Calculations on the reactant complex of the gas-phase protolysis Nb((CH3)3CN)(N(CH3)2)3 + CH3CH(CH3)OH → Nb(CH3CH(CH3)O)((CH3)3CN)(N(CH3)2)2 + HN(CH3)2 (multiplicity = 1) with r²SCAN-D4//ωB97X-D3(BJ) (remark: not checked against measurements) yield an enthalpy relative to the separated reactants at 298 K of -33.6 kJ/mol. With PBE0-D3(BJ)//ωB97X-D3(BJ), we obtain for the product complex of the gas-phase ligand exchange Ti(N(CH3)2)2Cl2 + Al(CH3)3 → Ti(N(CH3)2)2(CH3)Cl + Al(CH3)2Cl (multiplicity = 1) (remark: not checked against measurements) an enthalpy relative to the separated reactants at 298 K of -96.4 kJ/mol. Calculations on an intermediate of the gas-phase protolysis IrCl(CO)3 + CH3CH(CH3)OH → Ir(CH3CH(CH3)O)(CO)3 + HCl (singlet, whose only reacting bonds are the old H-O and the new Ir-O, off the path) with r²SCAN-D4//ωB97X-D3(BJ) (remark: not checked against measurements) yield an enthalpy relative to the separated reactants at 298 K of 25.3 kJ/mol. Calculations on the reactant complex of the gas-phase protolysis Cu(dmap)2 + HCOOH → Cu(HCOO)(dmap) + Hdmap (doublet; Hdmap: 1-dimethylamino-2-propanol, dmap: 1-dimethylamino-2-propoxide) with PBE0-D3(BJ)//ωB97X-D3(BJ) (remark: not checked against measurements) yield an enthalpy relative to the separated reactants at 298 K of -73.3 kJ/mol. Calculations on the reactant complex of the gas-phase protolysis Al(CH3)2Cl + CH3C(O)OH → Al(CH3C(O)O)(CH3)Cl + CH4 (singlet) with r²SCAN-D4//ωB97X-D3(BJ) (remark: not checked against measurements) yield an enthalpy relative to the separated reactants at 298 K of -128.5 kJ/mol. With ωB97M-V//ωB97X-D3(BJ), we obtain for the product complex of the gas-phase protolysis Sc(Me-amd)3 + HCl → Sc(Me-amd)2Cl + HMe-amd (singlet; HMe-amd: N,N'-dimethylacetamidine, Me-amd: N,N'-dimethylacetamidinate) (remark: not checked against measurements) an enthalpy relative to the separated reactants at 298 K of -151.0 kJ/mol. Calculations on the reactant complex of the gas-phase abstraction Rh(Me-amd)(CO)2 + O → Rh(CH3NC(CH3)NCH2)(CO)2 + OH (triplet; Me-amd: N,N'-dimethylacetamidinate) with ωB97M-V//ωB97X-D3(BJ) (remark: not checked against measurements) yield an enthalpy relative to the separated reactants at 298 K of -100.1 kJ/mol. With r²SCAN-D4//ωB97X-D3(BJ), we obtain for an intermediate complex in the ligand exchange PtH(CH$_{3}$)(CO)$_{2}$ + SiH$_{4}$ → PtH$_{2}$(CO)$_{2}$ + SiH$_{3}$CH$_{3}$ in the gas phase (2S+1 = 1, sole reacting bonds present: Pt–C (reactant side), Pt–H (product side)) (remark: not checked against measurements) an enthalpy relative to the separated reactants at 298 K of 1.7 kJ/mol.